First-principles data

At the PBEsol level, RuNi2Cu (space group Cmmm, orthorhombic) shows a DOS within ~0.2 eV of EF of 1.372 states/eV per atom and an average Fermi velocity of 2.422 10⁵ m/s.